Q: What does r2SCAN+rVV10 give for Th3OsTe2 (space group C2/m)?
A: The formation energy from the elements is -1.09 eV/atom.

Task: estimate the r2SCANh result for Pt8Ba8Te8SO47 (space group P1).
Answer: formation energy from the elements -1.52 eV/atom

Q: What does rev-vdW-DF2 give for PdTe4 (space group C2/m)?
A: The formation energy from the elements is -0.06 eV/atom.

Task: estimate the r2SCAN+U result for Sr4Mg4HgCo3P8O32 (space group P1).
Answer: formation energy from the elements -2.69 eV/atom

Q: What does r2SCAN give for HgAg4Ge2S7 (space group Cc)?
A: The formation energy from the elements is -0.30 eV/atom.

Task: estimate the r2SCAN result for Ag2SmSi2 (space group I4/mmm).
Answer: formation energy from the elements -0.46 eV/atom

Q: What does r2SCAN give for BaPd3Ga2 (space group P6/mmm)?
A: The formation energy from the elements is -0.77 eV/atom.

Task: estimate the r2SCAN+rVV10 result for La16TiCu15Sb32 (space group I-42m).
Answer: formation energy from the elements -0.85 eV/atom

Task: estimate the r2SCAN result for AlAg2Sc (space group Fm-3m).
Answer: formation energy from the elements -0.33 eV/atom

Task: estimate the r2SCAN result for BeGd2SrO5 (space group Pnma).
Answer: formation energy from the elements -3.30 eV/atom

Task: estimate the PBEsol result for Co5TiSc2B2 (space group P4/mbm).
Answer: formation energy from the elements -0.61 eV/atom

Task: estimate the r2SCAN result for Cu3AsS4 (space group P-43m).
Answer: formation energy from the elements -0.01 eV/atom
In experiments on Cu3AsS4 (enargite, Pmn21), the formation enthalpy is -179 kJ/mol (298.15 K).

Q: What does r2SCAN+rVV10 give for La2SnAs (space group Cmcm)?
A: The formation energy from the elements is -1.37 eV/atom.

Q: What does r2SCAN+rVV10 give for CrTa2B2 (space group P4/mbm)?
A: The formation energy from the elements is -0.75 eV/atom.

Task: estimate the r2SCAN result for NiBi17Y6O36 (space group P1).
Answer: formation energy from the elements -1.84 eV/atom

Q: What does r2SCANh give for Zn16TeSe15 (space group Cm)?
A: The formation energy from the elements is -0.88 eV/atom.